formula; space group; method; atomic volume [Å^3/atom]
SbScSe; I4/mmm; SOGGA11; 23.3